Calculated properties

compound & symmetry & system & method & remark & result \\
\hline
amorphous SiO2 with 4.1 F per nm² & - & C atom (bonded to 3 H and N; one of 3 alike) of intact adsorbed NMe3, coverage 0.69 per nm² & r2SCAN ΔSCF on r2SCAN+rVV10 geometries & not checked against measurements; one small patch, and a learned potential made the glass; the surface is metastable, as it has a lower form & core-level C 1s binding-energy shift (relative to C bonded to 3 H and N in gaseous NMe3) 1.03 eV; initial-state part of the C 1s shift (relative to C bonded to 3 H and N in gaseous NMe3) 1.67 eV; final-state (screening) part of the C 1s shift (relative to C bonded to 3 H and N in gaseous NMe3) -0.64 eV \\
amorphous In-Ga-Zn-O (In:Ga:Zn = 1:3:6) & - & O atom (bonded to 1 Ga and 3 Zn; 3.64 Å from the defect) at an O vacancy (charge 0; the missing O was bonded to 1 Ga and 3 Zn; nearest metals Ga at 1.6 Å, Zn at 1.6 Å, Zn at 2.1 Å, Zn at 2.4 Å and Ga at 3.4 Å) & DFT-r2SCAN & not checked against measurements; a learned potential made the glass; with the core hole its sign may differ & O 1s BE shift (initial state only) vs. mean O BE of the defect-free film 0.21 eV; O 1s BE shift (initial state only, same atom, defective minus pristine) 0.15 eV \\
reaction Ni(iPr-amd)* + H* → Ni* + HiPr-amd* on Al-terminated NiAl(100) & - & HiPr-amd: N,N'-diisopropylacetamidine, iPr-amd: N,N'-diisopropylacetamidinate & harmonic transition-state theory on optB88-vdW//rev-vdW-DF2 & the same calculation in rev-vdW-DF2 missed its lab check on barriers & log10 of the forward rate constant in site⁻¹ s⁻¹ at 200 °C and unit coverages -2.1; log10 of the forward rate constant in site⁻¹ s⁻¹ at 300 °C and unit coverages 0.6; log10 of the forward rate constant in site⁻¹ s⁻¹ at 400 °C and unit coverages 2.5; 300 °C reverse rate constant per site at unit coverages, log10(k/s⁻¹) 4.6 \\
monoclinic zirconium dioxide & P2_1/c, monoclinic & complex of lanthanum on the zirconium site and yttrium on the zirconium site, charge-state-specific ground-state geometry & DFT-HSE06 & the pair may not be bound; its two charges lie on unlike sites or axes; it may have changed its form; not checked against measurements & CTL (0/-2) referenced to the valence band edge, -2% in-plane biaxial strain on (001) 1.226 eV \\
(111)-oriented TiN with one NH on every N site of the next growth layer & - & O atom (bonded to Ti of the surface; accepting an H bond from O) of reacted H2O2 (split into O (on Ti) and H2O (with no bond to the surface)), adsorbate coverage of 1.08 per nm² & r2SCAN on r2SCAN+rVV10 geometries & an idealized termination; other products may be lower & ground-state Bader charge of O -1.05 e; QTAIM charge of O in the presence of the core hole, including the hole's charge -0.68 e; increase in the adsorbate's Bader electron population with the core hole (an overestimate of the charge transfer) 0.60 \\
I loss from SiH2I2* to give SiH2I* and I* on the Si-terminated (112) facet of tetragonal-phase MoSi2 already carrying 14.5 F adatoms per nm² & - & simulation cell of 1.24 nm² in the surface plane & r2SCAN+rVV10//rev-vdW-DF2 & the same calculation in rev-vdW-DF2 missed its lab check on clean surfaces' barriers; the surface itself rearranges; the layer rearranges into a higher form than its reference, and a lower one may exist; the layer has a lower arrangement that the search missed; may include a further rebuilding of the surface; only an estimate, as no saddle converged & reverse activation energy relative to the separately adsorbed products 5.43 eV \\
reaction CH3* → CH2* + H* on Ru/Si-terminated CsCl-type RuSi(110) precovered with 8.2 CH3 per nm² & - & simulation cell of 0.97 nm² in the surface plane & r2SCAN+rVV10//rev-vdW-DF2 & the same calculation in rev-vdW-DF2 missed its lab check on clean surfaces' barriers; the surface itself rearranges; the layer rearranges into a higher form than its reference, and a lower one may exist & activation barrier relative to the adsorbed reactant 0.32 eV; reverse activation energy relative to the separately adsorbed products 0.33 eV; transition-state destabilisation relative to the clean surface, both energies referenced to the gas (positive = less stable) 0.49 eV \\
amorphous In-Ga-Zn-O (In:Ga:Zn = 1:3:2) & - & O atom (bonded to 2 In, 1 Ga and 1 Zn; to 2 In and 1 Ga without the defect; 3.21 Å from the defect) at interstitial H (charge +1; as a hydroxyl; nearest metals Ga at 2.4 Å, Ga at 2.5 Å, Ga at 2.5 Å, Zn at 2.6 Å and In at 3.1 Å) & LAK on r2SCAN geometries & such values missed their lab check; a learned potential made the glass & nuclear quadrupole coupling constant C_Q of ¹⁷O 3.25 MHz \\
gas-phase Cu(dmap)2 + OH ⟶ Cu(CH3N(CH3)CH2C(CH3)O)(dmap) + H2O & - & dmap: 1-dimethylamino-2-propoxide & transition-state theory with Eckart tunneling on r2SCAN-D4//ωB97X-D3(BJ) & not checked against measurements; spin-contaminated; overstated, as the saddle lies below the reactants & log10 of the high-pressure-limit rate constant (cm³ molecule⁻¹ s⁻¹) at 100 °C -9.3; log10 of the high-pressure-limit rate constant (cm³ molecule⁻¹ s⁻¹) at 200 °C -9.2; log10 of the high-pressure-limit rate constant (cm³ molecule⁻¹ s⁻¹) at 300 °C -9.2; log10 of the high-pressure-limit rate constant (cm³ molecule⁻¹ s⁻¹) at 400 °C -9.1 \\
WF6 adsorbed on GaN(0001) with 3/4 ML Cl (three Cl per four top Ga atoms) & - & intact molecule, surface coverage 0.95 nm^-2 & rev-vdW-DF2//r2SCAN+rVV10 & not checked against measurements; the slab has an unscreened polarization field & ΔE_ads (negative means binding) -0.18 eV \\
intragranular diffusion of Ni in bulk Cu & - & - & DFT-PBEsol & the same calculation in r2SCAN missed its lab check & Em(Ni_Cu–V_Cu) 1.14 eV \\
adlayer of acac on Ir(100) & - & 1.86 nm² cell, acac: acetylacetonate & rev-vdW-DF2 & - & surface work function at 4.3 adsorbates/nm² 3.96 eV; q_Bader per adsorbate (average, 4.3 nm⁻²) -0.58 e \\